Computed values

Ti3HfC4 [Pm-3m]; PET-OMat-S (machine-learned potential); longitudinal speed of sound in a polycrystal 8.024 km/s; transverse speed of sound in a polycrystal 4.732 km/s; elastic Debye temperature 704.7 K